chalcopyrite CdSnAs2 (space group I-42d), (100) surface | r2SCAN | surface energy per unit area 0.61 J/m^2
ReTaSi (space group No. 189), (112̄1)-oriented surface | r2SCAN | F adsorption energy (r2SCAN) -1.857 eV
LaSbO₄ (space group No. 14) | HSE06 | theoretical minimum direct energy gap 4.97 eV
In₂AsTe (space group No. 123) | r2SCAN+rVV10 | theoretical E_g 0.00 eV
NaHf₂As₃O₁₂ (space group No. 167) | r2SCAN+rVV10 | formation enthalpy -2.31 eV/atom
InZr₃N (space group No. 63) | r2SCAN | formation enthalpy -1.06 eV/atom
Ga₇Cu₅Sc (space group No. 44), (010)-oriented surface | r2SCAN | surface energy per unit area 0.97 J/m^2
Pt₃Cs₂Se₄ (space group No. 69), neutral vacancy on the selenium sublattice | r2SCAN+rVV10 | change in net magnetic moment per vacancy 0.00 μ_B